Calculated properties

* amorphous HfO2 with 6.7 OH per nm², reaction OH* + benzotriazole → C6H4N3* + H2O, 1.19 nm² cell: optB88-vdW//r2SCAN+rVV10 (remark: r2SCAN+rVV10 missed its lab check on barriers; a lower path may exist; one patch of a glass that a learned potential made; other bonds change too) reaction barrier from the adsorbed state 0.46 eV, saddle-point energy relative to the isolated reactants -1.16 eV
* hydrogen-passivated (2×1) reconstruction of the silicon (001) surface, outside the reaction site, reaction PH3(g) → PH2* + H* (dissociative adsorption) at the two atoms of one dimer (bare Ge and bare Ge), 2.36 nm² cell: ωB97M-V//r2SCAN+rVV10 (remark: r2SCAN+rVV10 missed its lab check on barriers) energy barrier measured from the adsorbed state 1.05 eV, energy of the transition state above the separated reactants 0.07 eV, reverse activation barrier Ea(rev) 2.00 eV
* a-SiO2 with 4.1 OH/nm², reaction O-H* + SiMe3(NC4H8) → O-SiMe2(NC4H8)* + CH4 (first ligand exchange), 1.45 nm² cell: RPBE//r2SCAN+rVV10 (remark: r2SCAN+rVV10 missed its lab check on barriers; a barrierless path may exist; one patch of a glass that a learned potential made; the reference surface relaxed to a lower form) energy barrier measured from the adsorbed state 1.84 eV, energy of the transition state above the separated reactants 1.72 eV, ΔE‡_rev (adsorbed products) 2.76 eV
* Ge(111), with one H on each top Ge atom, reaction Ge-H* + SiMe3(NMe2) → Ge-SiMe3* + HNMe2 (ligand exchange on a hydrogen-ended surface), 1.25 nm² cell: r2SCAN+rVV10 (remark: not checked against measurements) energy barrier measured from the adsorbed state 1.07 eV, energy of the transition state above the separated reactants 0.66 eV, ΔE‡_rev (adsorbed products) 1.02 eV, overall energy barrier including desorption (largest rise from any state to a later one) 1.07 eV
* amorphous Si3N4 with 4.3×10¹⁴ cm⁻² NH2 and 4.3×10¹⁴ cm⁻² NH, reaction N-[C4H8O]* + Mo(NtBu)2(NMe2)2 → N-Mo(NtBu)2(NMe2)* + [C4H8O]NMe2* (Mo(NtBu)2(NMe2)2 = bis(tert-butylimido)bis(dimethylamido)molybdenum) at a full inhibitor layer of butanal (bound by butanal → C4H8O*; 0.9 per nm²), 1.16 nm² cell: optB88-vdW//r2SCAN+rVV10 (remark: not checked against measurements; crowded by its periodic images; from a constrained structure, not a true saddle; its edge-sharing tetrahedra may be unusually reactive; one patch of a glass that a learned potential made; the slab has a lower form) reaction barrier from the adsorbed state 5.29 eV
* Si(100)-(2×1) with one Si–NH2 and one Si–H on every dimer (same-side NH2 ordering along the row), reaction N-H* + AlMe3 → N-AlMe2* + CH4 (first ligand exchange), 1.18 nm² cell: HSE06-D3(BJ)//r2SCAN+rVV10 with a ωB97M-V cluster correction (remark: r2SCAN+rVV10 missed its lab check on barriers) reaction barrier with respect to the adsorbed initial state 1.27 eV, ΔETS (vs. separated reactants) -0.12 eV, ΔE‡_rev (adsorbed products → TS) 1.39 eV
* otherwise H-terminated 4H-SiC(000-1) with bilayer steps, reaction CH3* + H* → CH4(g) (recombinative desorption) at an atom of a step's edge and a top atom bonded to it (Si-CH3 and C-H), 2.62 nm² cell: ωB97M-V//r2SCAN+rVV10 (remark: r2SCAN+rVV10 missed its lab check on barriers) E_act 3.61 eV, ΔE‡_rev (adsorbed products) 1.13 eV
* wurtzite-structure (B4) CoO(0001) with 5.7 bridging OH per nm², standing in for the native oxide of cobalt, reaction aniline → NHPh* + H* (by N-H scission), 1.40 nm² cell: rev-vdW-DF2//r2SCAN+rVV10 (remark: r2SCAN+rVV10 missed its lab check on barriers; a lower path may exist; includes a rearrangement of the surface; this method nearly closes the oxide's gap) reaction barrier from the adsorbed state 0.86 eV
* amorphous WO3 slab with a surface OH density of 4.1 per nm², modeling the native oxide on tungsten, reaction O-H* + butanal → O-(butanal·H)*, 1.46 nm² cell: ωB97M-V//r2SCAN+rVV10 (remark: r2SCAN+rVV10 missed its lab check on barriers; one patch of a glass that a learned potential made) reaction barrier from the adsorbed state 0.70 eV, saddle-point energy relative to the isolated reactants -0.36 eV
* clean Cu(111), reaction HexSH → SH* + C6H13* (HexSH = hexanethiol), 0.88 nm² cell: rev-vdW-DF2//r2SCAN+rVV10 (remark: r2SCAN+rVV10 missed its lab check on barriers; crowded by its periodic images) reaction barrier from the adsorbed state 1.06 eV, saddle-point energy relative to the isolated reactants -0.03 eV
* (100) surface of β-ZrF4, ligand transfer F* + SiHCl(CH3)2 → Cl* + SiHF(CH3)2, which hands Cl to a top Zr atom (originally bonded to 6 F), 1.54 nm² cell: r2SCAN+rVV10 (remark: this method missed its lab check on barriers) energy barrier from the adsorbed state 0.87 eV, ΔETS (relative to the separated reactants) -0.07 eV, barrier for the reverse step, starting from the adsorbed products 0.90 eV, overall barrier including desorption (largest rise from any state to a later one) 0.87 eV
* clean Mo(110), reaction Mo(NMe2)4 → C8H23MoN4* + H* (by C-H scission; Mo(NMe2)4 = tetrakis(dimethylamido)molybdenum), 1.12 nm² cell: r2SCAN+rVV10 (remark: this method missed its lab check on barriers; other bonds change too; the adsorbed molecule has a nearly broken bond) reaction barrier from the adsorbed state 0.38 eV
* hydroxyl-covered β-Ga2O3(010) surface bearing 5.8 terminal and 5.8 bridging OH groups nm⁻², reaction O-H* + O-GaEt2* → (O)2GaEt* + C2H6 (later ligand exchange; following O-H* + GaEt3 → O-GaEt2* + C2H6; the grafted Ga is bonded to one O and one OH of the surface), 1.37 nm² cell: r2SCAN+rVV10 (remark: this method missed its lab check on barriers) E_act 0.67 eV, ΔE‡_rev (adsorbed products) 1.25 eV
* clean Ru(0001), reaction SiCl4 → SiCl3* + Cl* (dissociative adsorption), 1.01 nm² cell: RPBE//r2SCAN+rVV10 (remark: r2SCAN+rVV10 missed its lab check on barriers) energy barrier measured from the adsorbed state 0.35 eV, energy of the transition state above the separated reactants 1.15 eV, overall energy barrier (largest rise from any state to a later one) 1.15 eV
* bare TiN(100), reaction toluidine → C7H8N* + H* (by C-H scission, with the H going to the surface's N; toluidine = p-toluidine), 1.16 nm² cell: optB88-vdW//r2SCAN+rVV10 (remark: r2SCAN+rVV10 missed its lab check on barriers) reaction barrier from the adsorbed state 1.39 eV, saddle-point energy relative to the isolated reactants -0.09 eV
* amorphous SiBCN with 8 at.% H (Si28B24N54C8H10 model), reaction B-N + HF → B-F + H-N of one molecule with one B-N bond, at the bond with the lowest transition state found: PBE0-D3(BJ) on r2SCAN+rVV10 geometries (remark: barely checked against measurements; the glass is a bond-switching model; this glass's gap and easiest reactions may be those of defects; probably about 0.2 eV too low, to judge by coupled cluster on molecules; the molecule may have easier ways to react; the attacked bond doesn't fully break) barrier height from the molecule's lowest-energy configuration adjacent to the bond 0.14 eV